First-principles data

We ran r2SCAN+rVV10 on Sr2IrGa (space group R3m) and found that its average QTAIM atomic volume of Sr is 35.9 Å3, its average QTAIM atomic volume of Ir is 36.7 Å3 and its average QTAIM atomic volume of Ga is 21.2 Å3.

When AlCs2InSe4 (space group C2) is calculated with r2SCAN+rVV10, the hull distance is 36 meV/atom, the cohesive energy per atom is 3.58 eV per atom and the mass per unit volume is 4.30 g/cm^3.